DFT results

When O-site C next to Ga-site Be (C_O–Be_Ga) in β-Ga2O3 (C2/m) (defect charge +3, 6-fold Ga site (Ga–O 1.94–2.07 Å) and 4-fold O site (O–Ga 1.87–2.07 Å)) is calculated with r2SCAN (remark: such values missed their lab check, which had only other elements), the initial-state Ga 2p core-level binding-energy shift relative to the perfect crystal (single atom 2.9 Å from the defect center, lower value of the 2 inequivalent sites at that distance) is 1.10 eV, the initial-state Ga 2p core-level binding energy shift relative to the pristine crystal, averaged over 2 atoms at 2.9 Å from the defect center (higher value of 2 inequivalent site types at that distance) is 1.40 eV, the initial-state Ga 2p core-level shift (CLS) in binding energy vs. pristine bulk, mean over 2 atoms 3.2 Å from the defect centre is 1.43 eV and the initial-state Ga 2p core-level shift (CLS) in binding energy vs. pristine bulk, mean over 2 atoms 3.7 Å from the defect centre is 1.19 eV. When V_O + H near the interface of amorphous SiO2 on beta-Ga2O3(-201) (1.0 Å into β-Ga2O3 from interface 1) is calculated with TASK (remark: one site in one model; a metastable level in HSE06; the passivant doesn't stay bonded at the defect; an unsure charge correction; its depth differs with its charge; the same calculation in HSE06 missed its lab check), the E(+3/+2) − EV(β-Ga2O3) is 4.07 eV. We ran r2SCAN on interstitial B (B_i) in Ni2Al3 (P-3m1) (kick-out configuration with B on the Ni site, in equilibrium with 1 bar B2H6 and 1 bar H2, provided no compound precipitates) (remark: not checked against measurements; the lowest interstitial has a host atom off its site, which may take a high barrier to reach; in the undisturbed crystal it would dissolve less, bind to vacancies more strongly and perhaps move faster) and found that its log₁₀ solubility of B (B/host atomic ratio) at 100 °C is -15.9 and its log₁₀ solubility of B (B/host atomic ratio) at 400 °C is -6.0. We ran PBEsol on Al,Si-codoped polar orthorhombic (Pca2_1) ZrO2 with Al on 6.25% and Si on 3.12% of the cation sites and compensating vacancies on 1.56% of the O sites (fully relaxed, one Zr29Al2SiO63 SQS, lowest unconstrained polarization switching pathway found for 32 f.u.) (remark: not checked against measurements; the polar phase is strongly distorted) and found that its energy barrier to polarisation reversal, ΔEb is 69.6 meV per formula unit.